Computed values

r2SCAN+rVV10 predicts that an O atom (in HORu; bonded to H and Ru; accepting an H bond from O) of the adsorbed product of the step O-Ru(C5H5)* + H2O → O-Ru(OH)* + CpH (earlier: RuCp2 binds at O-H and loses Cp as CpH) on α-cristobalite SiO2(101) with 4.9 single silanols per nm² (coverage 0.61 per nm²) (remark: another spin state is lower; the product may have lower forms) has an interatomic distance between bonded O and H atoms of 0.97 Å, an interatomic distance between bonded O and Ru atoms of 1.93 Å, an acceptor···H separation in the H bond accepted from O–H of 1.73 Å and a Δz above the uppermost heavy atom of the adsorbate-free surface of 1.5 Å.

r2SCAN+rVV10 predicts that a surface O atom (bonded to H and Zn; accepting an H bond from N; 0.7 Å above the adsorbate-free surface's top heavy atom) beside the adsorbed product of the step OH* + N2H4 → NHNH2* + H2O on hydroxylated (0001) surface of wurtzite ZnO with 5.6 bridging OH groups per nm² (θ = 0.92 nm⁻²) (remark: the slab has an unscreened polarization field; the product may have lower forms) has an interatomic distance between bonded O and H atoms of 0.96 Å, an interatomic distance between bonded O and Zn atoms of 1.92 Å and an acceptor···H separation in the H bond accepted from N–H of 1.81 Å.

r2SCAN+rVV10 gives a surface O atom (bonded to H, and to C of the adsorbate; accepting an H bond from O, donating an H bond to O; 1.4 Å above the adsorbate-free surface's top heavy atom) beside reacted butanal (turned into C4H9O2 (with OH from the slab, on Ti)) on hydroxylated anatase TiO2(001), with 4.7 terminal OH per nm² (coverage 0.78 per nm²) (remark: the real surface's full reconstruction is left out; other products may be lower) an interatomic distance between bonded O and H atoms of 0.97 Å, a r(O_surf–C_ads) of 1.41 Å, an acceptor···H separation in the H bond accepted from O–H of 1.68 Å and a H-to-acceptor separation in the H bond donated to oxygen of 2.09 Å.

r2SCAN+rVV10 predicts that a surface O atom (bonded to H and Si, and to Al of the adsorbate; donating an H bond to O; 1.3 Å below the adsorbate-free surface's top heavy atom) beside intact adsorbed AlMe2Cl on amorphous Si₂N₂O surface bearing 1.7 NH₂, 3.4 OH and 3.4 NH nm⁻² (θ = 0.85 nm⁻²) (remark: one small patch, and a learned potential made the glass; the surface is metastable, as it has a lower form) has an interatomic distance between bonded O and H atoms of 1.01 Å, an interatomic distance between bonded O and Si atoms of 1.69 Å, a r(O_surf–Al_ads) of 1.91 Å and a H-to-acceptor separation in the H bond donated to oxygen of 1.53 Å.

r2SCAN+rVV10 predicts that an O atom (in H2O2Zr; bonded to H and Zr, and to Hf of the surface) of the adsorbed product of the step O-H* + O-Zr(OH)3* → (O)2Zr(OH)2* + H2O (earlier: ZrCl4 binds at O-H and loses Cl as HCl, then H2O replaces the grafted group's Cl with OH, releasing HCl (three times)) on hydroxylated monoclinic HfO2(-111), with 2.3 terminal OH and 2.3 bridging OH per nm² (coverage 0.76 per nm²) (remark: the product may have lower forms) has an interatomic distance between bonded O and H atoms of 0.97 Å, an interatomic distance between bonded O and Zr atoms of 2.08 Å, a length of the O-Hf bond to the substrate of 2.27 Å and a Δz above the uppermost heavy atom of the adsorbate-free surface of 0.6 Å.

r2SCAN+rVV10 predicts that a surface O atom (bonded to H and In, and to In of the adsorbate; 0.7 Å above the adsorbate-free surface's top heavy atom) beside the adsorbed product of the step O-H* + InMe3 → O-InMe2* + CH4 on OH-terminated bixbyite In₂O₃(111) with a bridging OH density of 3.4 nm⁻² (θ = 0.56 nm⁻²) (remark: the product may have lower forms) has an interatomic distance between bonded O and H atoms of 0.96 Å, an interatomic distance between bonded O and In atoms of 2.18 Å and a r(O_surf–In_ads) of 2.20 Å.